HgZnSe2 (mercury zinc selenide) (space group Cm), -1.5% axial strain in the [11-20] direction
functional: Stillinger-Weber (force field)
elastic strain energy: 1.288 meV per atom
axial stress under uniaxial loading (tensile positive): -1.073 GPa

PuGa (space group I4/mmm), +2.25% uniaxial strain along [110], other dimensions held
functional: SevenNet-0 (machine-learned potential)
remark: doubtful
elastic strain energy: 3.700 meV per atom
axial stress under uniaxial loading (tensile positive): 2.243 GPa